tetragonal Al$_2$CoMn (I4/mmm, No. 139), double counting: fixed, bands: pbesol, kelvin: 600 by PBEsol+DMFT at 600 K with a fixed double counting, paramagnetic => DMFT spectral gap in the paramagnetic state 0.0 eV, DMFT local moment m$_{loc}$ on long timescales 2.37 Bohr magnetons, instantaneous local moment from dynamical mean-field theory 2.77 Bohr magnetons
hexagonal GaInCr$_4$C$_2$ (P-6m2, No. 187), double counting: fixed, bands: pbesol, kelvin: 600 by PBEsol+DMFT at 600 K with a fixed double counting, paramagnetic => DMFT spectral gap in the paramagnetic state 0.0 eV, m*/m$_{band}$ (DMFT) 1.80, Sommerfeld parameter γ per f.u. in dynamical mean-field theory (DMFT) 38.8 mJ/(mol K²), max. long-lived local moment m$_z$ (DMFT, PM phase) 0.88 Bohr magnetons, largest DMFT instantaneous on-site magnetic moment (z component) 2.18 Bohr magnetons
tetragonal Cr$_2$YSi$_2$ (I4/mmm, No. 139), double counting: fixed, bands: pbesol, kelvin: 600 by PBEsol+DMFT at 600 K with a fixed double counting, paramagnetic => DMFT spectral gap in the paramagnetic state 0.0 eV, DMFT local moment m$_{loc}$ on long timescales 2.72 Bohr magnetons, instantaneous local moment from dynamical mean-field theory 3.21 Bohr magnetons
tetragonal TiLaN$_2$ (P4/nmm, No. 129), double counting: following, bands: pbesol, kelvin: 600 by PBEsol+DMFT at 600 K, paramagnetic => DMFT spectral gap in the paramagnetic state 0.0 eV, m*/m$_{band}$ (DMFT) 1.00, Sommerfeld parameter γ per f.u. in dynamical mean-field theory (DMFT) 2.7 mJ/(mol K²), max. long-lived local moment m$_z$ (DMFT, PM phase) 0.10 Bohr magnetons, largest DMFT instantaneous on-site magnetic moment (z component) 1.35 Bohr magnetons
orthorhombic OsMn$_6$Tc (Amm2, No. 38), double counting: fixed, kelvin: 600 by PBEsol+DMFT at 600 K with a fixed double counting, paramagnetic => DMFT spectral gap in the paramagnetic state 0.0 eV, max. long-lived local moment m$_z$ (DMFT, PM phase) 3.00 Bohr magnetons, largest DMFT instantaneous on-site magnetic moment (z component) 3.36 Bohr magnetons
Li2Mn2GaTe5 (P1), double counting: fixed, kelvin: 600 by r2SCAN+DMFT at 600 K with a fixed double counting, paramagnetic => DMFT spectral gap in the paramagnetic state 0.0 eV, max. long-lived local moment m$_z$ (DMFT, PM phase) 4.31 Bohr magnetons, largest DMFT instantaneous on-site magnetic moment (z component) 4.38 Bohr magnetons
cubic Fe$_3$ScC (Pm-3m, No. 221), double counting: fixed, bands: pbesol, kelvin: 600 by PBEsol+DMFT at 600 K with a fixed double counting, paramagnetic => DMFT spectral gap in the paramagnetic state 0.0 eV, m*/m$_{band}$ (DMFT) 2.20, Sommerfeld parameter γ per f.u. in dynamical mean-field theory (DMFT) 40.1 mJ/(mol K²), max. long-lived local moment m$_z$ (DMFT, PM phase) 0.83 Bohr magnetons, largest DMFT instantaneous on-site magnetic moment (z component) 1.93 Bohr magnetons
tetragonal Pt$_2$CoFe$_6$ (I4/mmm, No. 139), double counting: fixed, bands: r2scan, kelvin: 600 by r2SCAN+DMFT at 600 K with a fixed double counting, paramagnetic => DMFT spectral gap in the paramagnetic state 0.0 eV, max. long-lived local moment m$_z$ (DMFT, PM phase) 2.31 Bohr magnetons, largest DMFT instantaneous on-site magnetic moment (z component) 2.64 Bohr magnetons